(01-18)-oriented Bi2Po2Te surface [R3m] / r2SCAN+rVV10 / surface energy γ: 0.37 J/m2
VMnO4 [Cm] / r2SCAN+U / computed minimum direct energy gap: 1.03 eV
VRhO4 [P-1] / DFT-r2SCAN / V/N: 9.9 Å³ per atom
CaTi2Te5 [P-1] / DFT-r2SCAN / ΔHf: -0.99 eV per atom